DFT results

In4GaAsSb4 in Imm2, No. 44, v_Sb^0 center (site 3 of 4), 30-atom cell, μi = μi(pure element) by HSE06 (remark: doubtful: it includes the strain energy of another functional's geometry) → defect formation energy 2.68 eV
Sr4Mg3Zn2 in C2/m, (110) surface, 12.8 Å film by r²SCAN → surface energy 0.67 J/m2
SrCo2Sb2 in I4/mmm, No. 139, (101) slab, thickness t = 12.0 Å by HSE06 (remark: doubtful: it includes the strain energy of another functional's geometry) → surface energy 0.23 J/m2
PbSnO3 in R-3, (11-20) surface, 5.5 Å film by r²SCAN+rVV10 → surface energy 0.93 J/m2
Co2Sb3 in R-3c, No. 167 by PBEsol → volume 18.7 Å³/atom
Ca6Sn2O in Fm-3m, No. 225 by r²SCAN → lattice constant a 9.833 Å
Hg3Zn3SeTe5 in Pm by r²SCAN → lattice constant a 6.276 Å, lattice constant b 4.430 Å, lattice constant c 13.28 Å
Hf4VS8Se2 in Cm, No. 8, freestanding sheet, 2L by rVV10 → density of states within about 0.2 eV of the Fermi level 0.288 states/eV per atom, spin polarisation near the Fermi level 93.69 %, largest spin moment on one atom 1.084 μB
CaPb2O2Cl2, In_Pb center in a sheet, substituted fraction x = 1/10 by HSEsol (remark: doubtful) → electron affinity 3.86 eV
Zr2InSn in P4/mmm, No. 123, Tl_In center, substituted fraction x = 1/8 by PBEsol → substitution energy 0.44 eV
Mn2CoAl in F-43m, Ga substituting for Mn (next to 4 Co and 4 Mn), 1 in 16 by vdW-DF-C09 (remark: doubtful: the moment doesn't fit the electron count, so bands are partly filled on this k-mesh) → net spin moment of the cell 51.85 μB, largest spin moment on one atom 2.994 μB
Fe8Sn in I4/mmm by PET-OMat-S (machine-learned potential) → shear modulus (Hill average) 67.90 GPa, Young's modulus (Hill average) 174.7 GPa, elastic constant C11 281.9 GPa, elastic constant C12 74.40 GPa, elastic constant C13 104.2 GPa, elastic constant C33 146.4 GPa
GeSi4 in I4_1/a, No. 88, As_Ge center, substituted fraction x = 1/8 by PBEsol → substitution energy 0.42 eV
NaTlO2 in I4_1/amd, No. 141, (101) slab, thickness t = 4.3 Å by PBEsol → surface energy 0.46 J/m2
triclinic CuWO4 in P-1, Rh substituting for Cu, 1 in 4 by r²SCAN (remark: not the ground state) → lattice constant a 4.630 Å, lattice constant b 4.915 Å, lattice constant c 5.756 Å, mean distance from the doped site to its 4 nearest neighbours 2.015 Å, change in volume per atom -2.000 %
Sr4CaS5 in I4/mmm, No. 139 by r²SCAN (remark: doubtful) → mean electron mass 0.42 m_e
CaMgLa2 in P4mm, No. 99, (110) slab, thickness t = 10.4 Å by r²SCAN → surface energy 0.67 J/m2
InGa2Te4 in I-42m, No. 121 by PBEsol → density of states within about 0.2 eV of the Fermi level 0.507 states/eV per atom
Y4SiAs2Se in I-4m2, No. 119, P_As center (site 2 of 2), substituted fraction x = 1/8 by HSE06 → substitution energy -0.10 eV
SrZn2Sn2 in P21/m by MS0 (remark: doubtful: it includes the strain energy of another functional's geometry) → energy of formation -0.41 eV/atom
Mg3Sc4Ru in P4/mmm, No. 123, Ar_i^0 center, 32-atom host supercell by r²SCAN → density of states within about 0.4 eV of the Fermi level 0.713 states/eV per atom
Ti4TaC4 in I4/m, No. 87, C_i^0 center, 36-atom cell, μi = μi(pure element) by MACE-MPA-0 (machine-learned potential) → defect formation energy -1.86 eV
ZrNb4Mn5 in P4/mmm, No. 123, (110) slab, thickness t = 4.3 Å by HSE06 (remark: doubtful) → density of states within about 0.2 eV of the Fermi level 0.553 states/eV per atom
RaMnSbF in P4/nmm, (100) surface, 6.7 Å film by r²SCAN (remark: not the ground state; doubtful) → work function 2.51 eV
CuClI in C2/m, sheet, 1 layer by rev-vdW-DF2 → theoretical band gap 0.00 eV
Li3CuCl4 in R3m, No. 160, (11-20) slab, thickness t = 9.5 Å by r²SCAN → ionization energy 5.14 eV
AlNbCN in P3m1, No. 156, v_Nb^0 center (next to 4 C), 36-atom host supercell by HSE06 → density of states within about 0.4 eV of the Fermi level 0.247 states/eV per atom
CaPd2Sn in P6_3/mmc, No. 194 by SCAN+rVV10 (remark: doubtful: it includes the strain energy of another functional's geometry) → energy of formation -0.78 eV/atom
WCoGe in P-62m, No. 189, (10-10) slab, thickness t = 10.4 Å by r²SCAN (remark: doubtful: the cells may differ in a second way, such as a distortion that only some of them made, so their differences needn't come from the stated change) → work function 4.38 eV
RuCuAl4 in P4/mmm, No. 123, with +0.75% equibiaxial strain applied parallel to (001) by PBEsol → density of states within about 0.4 eV of the Fermi level 0.483 states/eV per atom
OsSbTe in P2_1/c, No. 14 by PBEsol → theoretical band gap 0.92 eV
Ca2ScCu9 in C2/m, (100) surface, 8.2 Å film by HSE06 → density of states within about 0.2 eV of the Fermi level 0.387 states/eV per atom